Simulation summary

The (210) surface of Cs2NaTlF6 in Fm-3m was studied in DFT-r2SCAN, where its surface energy per unit area equals 0.41 J/m².

NaBeAsO4 in R3 was studied in DFT-r2SCAN, where its volume equals 12.1 Å³ per atom.

Mg2Au3Ga in P-3m1 was studied in DFT-r2SCAN, where its formation enthalpy equals -0.45 eV per atom.

NbThC2 in R-3m, no. 166 was studied in DFT-r2SCAN, where its bulk modulus B0 equals 206 GPa.

Within r2SCAN+DMFT at 600 K with a fixed double counting, paramagnetic, In2Ti4C in I41/amd, no. 141 is found to have an Eg (DMFT, paramagnetic) of 0.0 eV, a correlation-induced mass enhancement calculated with DMFT of 1.31, a Sommerfeld coefficient γ per formula unit from DMFT of 23.2 mJ/(mol K²), a largest unscreened (instantaneous) local moment along one axis within DMFT of 1.61 μ_B and a largest screened local moment along one axis from paramagnetic DMFT of 0.27 μ_B.

The (010) surface of Cu2SiS3 in Cmc21 was studied in r2SCAN+rVV10, where its surface energy per unit area equals 0.56 J/m².

Within r2SCAN+rVV10, the (11-22) surface plane of GeTe2 (germanium ditelluride) in P-3m1, no. 164 (remark: perhaps lowered by a distortion) is found to have a surface energy per unit area of 0.34 J/m².

Within r2SCAN+U, alpha-copper(II) orthovanadate is found to have a G-modulus of 34 GPa and an elastic modulus of 86 GPa.

The (10-17) surface plane of ScKO2 in R-3m, no. 166 was studied in DFT-r2SCAN, where its surface energy per unit area equals 0.75 J/m².

Within r2SCAN+rVV10, In2AsP in P-4m2, no. 115 is found to have a G-modulus of 31 GPa and an elastic modulus of 80 GPa.

MnMgGe in P4/nmm, no. 129 was studied in DFT-r2SCAN, where its density equals 4.79 g cm⁻³, its E_hull (compound itself excluded from the hull) equals -36 meV per atom, its crystal binding energy relative to isolated atoms equals 3.24 eV per atom and its D(EF) equals 0.29 per eV per atom.

Within r2SCAN+rVV10, VZnP2S6 in C2, no. 5 is found to have a maximum local moment m_max of 2.34 μ_B, a saturation magnetisation μ_0M_s of 0.00 T and a lowest energy among non-FM spin configurations, referenced to FM of -8 meV per magnetic atom.

SrAg2SiS4 in I222 was studied in r2SCAN+rVV10, where its bulk modulus B0 equals 56 GPa.

FeB2 in Pnma was studied in DFT-r2SCAN, where its formation enthalpy equals -0.14 eV per atom.

NbCs3Cl8 in P63mc, no. 186 was studied in DFT-HSE06, where its calculated Eg equals 1.91 eV.

MnTl3O6 in R-3, no. 148 was studied in DFT-HSE06, where its magnetic moment equals 0.10 μ_B/atom.